Calculated properties

Task: estimate the DFT (r2SCAN) result for the Fe$_{3}$Ga$_{4}$ (001) surface (C2/m) (2 Ga termination above Fe).
Answer: surface energy 1.5 J/m2

Q: What does DFT (r2SCAN) give for the (110) surface of ε-Cu3Sn (Cmcm) (ending in half a plane of Cu over Cu (out of CuSn), CuSn, 2 Cu, Sn (out of CuSn), half a plane of Cu and CuSn)?
A: The surface energy is 1.1 J/m2.

Q: What does DFT (r2SCAN) give for the CaLa$_{5}$Y$_{6}$ (001) surface (C2/m) (a half layer of CaLa$_{2}$ termination above 3 Y)?
A: The surface energy is 0.9 J/m2.

Task: estimate the r2SCAN+U result for the Sr$_{2}$CrMoO$_{6}$ (001) surface (C2/m) (a half layer of Cr termination above O).
Answer: surface energy 1.5 J/m2

Q: What does DFT (r2SCAN) give for the (10-11) surface of ZrTi2C2 (R-3m) (ending in half a plane of Zr over Ti)?
A: The surface energy is 3.0 J/m2.

Q: What does DFT (r2SCAN) give for the TaNb$_{2}$Mn$_{3}$ (103) surface (P4/mmm) (TaNb$_{2}$Mn$_{3}$ termination above TaNb$_{2}$Mn$_{3}$)?
A: The surface energy is 3.1 J/m2.

Task: estimate the DFT (r2SCAN) result for the C15 YCo$_{2}$ (111) surface (a half layer of Co termination above Y).
Answer: surface energy 1.4 J/m2

Q: What does r2SCAN+rVV10 give for the RbCeSe$_{2}$ (10$\bar{1}$1) surface (R$\bar{3}$m) (a half layer of Rb termination above Se)?
A: The surface energy is 0.6 J/m2.

Q: What does DFT (r2SCAN) give for the (001) surface of LaNiPN (P4/nmm) (ending in N over La)?
A: The surface energy is 0.9 J/m2.

Q: What does r2SCAN+U give for the InCrO$_{4}$ (112) surface (Cmcm) (O termination above O, O, O and Cr)?
A: The surface energy is 0.7 J/m2.

Q: What does DFT (r2SCAN) give for the (10$\bar{1}$0) facet of zincite (zinc oxide) (ZnO termination above ZnO)?
A: The surface energy is 1.1 J/m2.

Q: What does DFT (r2SCAN) give for the (101) surface of BaCaV2O7 (Pnma) (ending in half a plane of O over O, VO, O, BaVO2, half a plane of O and O)?
A: The surface energy is 0.6 J/m2.

Q: What does DFT (r2SCAN) give for the Fe$_{3}$NiAl$_{4}$ (104) surface (P4/mmm) (Fe$_{3}$NiAl$_{4}$ termination above Fe$_{3}$NiAl$_{4}$)?
A: The surface energy is 1.6 J/m2.

Q: What does DFT (r2SCAN) give for the Cu$_{3}$FeS$_{4}$ (101) surface (I$\bar{4}$2m) (a half layer of Cu termination above S, Cu, S and Fe)?
A: The surface energy is 0.6 J/m2.

Q: What does DFT (r2SCAN) give for the IrVO$_{5}$ (001) surface (C2/c) (a half layer of Ir termination above O)?
A: The surface energy is 1.1 J/m2.

Task: estimate the DFT (r2SCAN) result for the HoOs$_{2}$Si$_{2}$ (101) surface (I4/mmm) (a half layer of Ho termination above Os).
Answer: surface energy 2.6 J/m2

Task: estimate the DFT (r2SCAN) result for the ullmannite-type PdSbS (100) surface (P2$_{1}$3) (SbS termination above Pd).
Answer: surface energy 0.5 J/m2

Q: What does DFT (r2SCAN) give for the CrFe$_{2}$Rh (112) surface (I4/mmm) (CrFe$_{2}$Rh termination above CrFe$_{2}$Rh)?
A: The surface energy is 2.1 J/m2.

Task: estimate the DFT (r2SCAN) result for the YbCoC$_{2}$ (100) surface (Amm2) (a half layer of Yb termination above CoC$_{2}$).
Answer: surface energy 1.8 J/m2

Task: estimate the DFT (r2SCAN) result for the (110) surface of Ca2SnGe2 (P4/mbm) (ending in half a plane of Sn over Ca).
Answer: surface energy 0.7 J/m2

Q: What does r2SCAN+rVV10 give for the (0001) surface of InTe (P63/mmc) (ending in Te over In)?
A: The surface energy is 0.1 J/m2.

Q: What does DFT (r2SCAN) give for the (100) surface of Sc4CON2 (I4/mmm) (ending in Sc4CON2 over Sc4CON2)?
A: The surface energy is 1.3 J/m2.

Q: What does DFT (r2SCAN) give for the AlB2-type zirconium diboride (10$\bar{1}$1) surface (P6/mmm) (B termination above Zr)?
A: The surface energy is 2.9 J/m2.

Q: What does DFT (r2SCAN) give for the DyCuSb$_{2}$ (100) surface (P4/nmm) (DyCuSb$_{2}$ termination above DyCuSb$_{2}$)?
A: The surface energy is 0.9 J/m2.

Q: What does r2SCAN+rVV10 give for a (001)-oriented surface of Br₅Te₄U (P-1, no. 2) (top layer Br, then Te)?
A: The surface energy is 0.1 J/m2.

Task: estimate the DFT (r2SCAN) result for the (0001) surface of Mg3Ta6O11 (P-3m1) (ending in half a plane of Mg over Mg and 3 O).
Answer: surface energy 1.6 J/m2

Task: estimate the DFT (r2SCAN) result for a (110)-oriented surface of Tb-Cu-Au compound TbCu₄Au (F-43m, no. 216) (top layer a half layer of Cu, then TbCu₂Au).
Answer: surface energy 1.6 J/m2

Q: What does DFT (r2SCAN) give for the lanthanum oxyorthosilicate (10$\bar{1}$) surface (C2/c) (a half layer of O termination above O)?
A: The surface energy is 0.9 J/m2.

Task: estimate the DFT (r2SCAN) result for the Zr$_{5}$Ga$_{3}$ (10$\bar{1}$0) surface (P6$_{3}$/mcm) (Ga termination above Zr).
Answer: surface energy 1.9 J/m2

Task: estimate the DFT (r2SCAN) result for the orthorhombic bismuth vanadate (011) surface (BiO (out of BiVO$_{2}$) termination above O, VO (out of BiVO$_{2}$) and O).
Answer: surface energy 0.6 J/m2

Task: estimate the DFT (r2SCAN) result for the ordered TiGe$_{0.5}$Si$_{1.5}$ (130) surface (C222$_{1}$) (Ti$_{2}$GeSi$_{3}$ termination above Ti$_{2}$GeSi$_{3}$).
Answer: surface energy 1.7 J/m2

Task: estimate the r2SCAN+rVV10 result for the PdTe$_{5}$ (10$\bar{1}$) surface (P2/m) (a half layer of Te termination above Te and PdTe$_{2}$).
Answer: surface energy 0.4 J/m2